{"compound": "HfS1.744O0.256", "space_group": "P-3m1", "system": "random alloy", "method": "r2SCAN+rVV10", "formation energy [eV atom⁻¹]": -2.02}
{"compound": "CuIn0.9Al0.1Te2", "space_group": "I-42d", "system": "random mixed crystal", "method": "r2SCAN+rVV10", "formation energy [eV atom⁻¹]": -0.34}
{"compound": "(Al0.979Dy0.021)2O3", "space_group": "R-3c", "system": "random mixed crystal", "method": "r2SCAN", "formation energy [eV atom⁻¹]": -3.30}
{"compound": "InScN (75% In)", "space_group": "P63mc", "system": "random mixed crystal", "method": "r2SCAN", "formation energy [eV atom⁻¹]": -0.54}